Computed values

Q: What does HSE06+D3 give for TiSi35C36 (P3m1)?
A: The calculated electronic band gap is 3.0 eV.

Task: estimate the DFT-r2SCAN result for Nb15VAl7SiC8 (P3m1).
Answer: E_form -0.6 eV per atom

Q: What does DFT-r2SCAN give for AlTi15O32 (Cmmm)?
A: The cell volume per atom is 10 Å3/atom.

Q: What does r2SCAN+rVV10 give for Cu2Pd8GaRh2Te20Cl3 (P-3m1)?
A: The ρ is 6.93 g/cm³, the E_coh is 3.54 eV per atom and the DOS(EF) is 0.377 per eV per atom.